DFT results

## zinc-blende GeC
r2SCAN results
K_0: 190 GPa

## TaLi3O4 (P2/c, no. 13)
r2SCAN results
K_0: 101 GPa

## Li2SrTiSe4 (I-42m)
r2SCAN results
K_0: 36 GPa

## AlNi2Te (P4/nmm, no. 129)
r2SCAN+rVV10 results
K_0: 50 GPa

## Mn4AgO8 (Cm, no. 8)
r2SCAN results
K_0: 153 GPa

## BeSm2O4 (Pna2_1, no. 33)
PBEsol results
K_0: 139 GPa

## HgCsBr3 (Pm-3m, no. 221)
r2SCAN+rVV10 results
K_0: 31 GPa

## Ra3LaB3O9 (R-3, no. 148)
r2SCAN results
K_0: 65 GPa

## tetragonal InAgS2
r2SCAN+rVV10 results
K_0: 62 GPa
measured: bulk modulus 54.1 GPa (chalcopyrite)

## ScInB2O6 (R-3, no. 148)
r2SCAN results
K_0: 175 GPa

## PtSe (P4_2/m, no. 84)
r2SCAN results
K_0: 132 GPa

## KNbO2 (P63/mmc)
r2SCAN results
K_0: 154 GPa

## NbLa2BaN4F (I4/mcm, no. 140)
r2SCAN results
K_0: 119 GPa

## ZrFr2O3 (Cmce, no. 64)
PBEsol results
K_0: 26 GPa

## GaCa3O (Pm-3m, no. 221)
r2SCAN results
K_0: 56 GPa

## Y3PN4 (R3m, no. 160)
r2SCAN results
K_0: 143 GPa